unsupported 8-cation-layer (011) slab cleaved from ferroelectric o-HfO2 (Pca21), polar axis: c, biaxial strain: +3%, adsorbates: none, face labels: by as-cut polarization by r2SCAN+rVV10 (remark: not checked against measurements) => energy of the equally strained parent crystal relative to the unstrained bulk monoclinic (P21/c) phase 113.9 meV per cation
unsupported 8-cation-layer (110) slab cleaved from ferroelectric o-Hf0.5Zr0.5O2 (Pca21), polar c axis, alternating Hf and Zr planes, under -3% biaxial strain, clean surfaces by HSE06 on r2SCAN+rVV10 geometries (remark: not checked against measurements) => energy of the equally strained parent crystal relative to the unstrained bulk monoclinic (P21/c) phase 156.6 meV per cation